Simulation summary

When an O atom (neighbours Ga at 1.86 Å (which has 4 O), Ga at 2.04 Å (5 O), In at 2.15 Å (6 O)) in non-crystalline InGaZnO₄ (quenched structure 3, no defects, broadening of 1 eV, energy axis shifted so the ZnO peak matches experiment) is calculated with r2SCAN with a full core hole (remark: not checked against measurements; a learned potential made the glass), the peak cross-section of the O K-edge absorption (1st of 3 peaks) is 1.00 Mb, the peak cross-section of the O K-edge absorption (2nd of 3 peaks) is 0.78 Mb and the peak cross-section of the O K-edge absorption (3rd of 3 peaks) is 0.38 Mb.